DFT results

At the PBEsol+DMFT level, a neutral F vacancy (site 1 of 3) in MgSnFeF6 [C2] (27-atom host supercell) shows a maximum dynamically screened moment of a d shell in the paramagnetic state of 3.919 Bohr magnetons and a highest instantaneous on-site magnetic moment of the d electrons of 3.930 Bohr magnetons. According to PBEsol+DMFT, P at the Te position (next to 1 Pd, 2 Pt and 1 Se) in PtPdTe2Se2 [Pc] (on 1 of 8 sublattice sites) has a maximum dynamically screened moment of a d shell in the paramagnetic state of 0.052 Bohr magnetons and a highest instantaneous on-site magnetic moment of the d electrons of 0.825 Bohr magnetons.